Computed values

B3LYP-D4/C-PCM with no outer waters run on aqueous [ReO3(C2H4NO2)(H2O)], distorted octahedral, singlet, ligand bound by 1 amine N and 1 carboxyl O; ligand, in any protonation state: glycinate finished: bond length from Re to the ligand's carboxyl O = 2.069 Å, bond length from Re to the ligand's amine N = 2.271 Å, shortest bond length from Re to oxo = 1.712 Å, longest bond length from Re to oxo = 1.725 Å, bond length from Re to water = 2.329 Å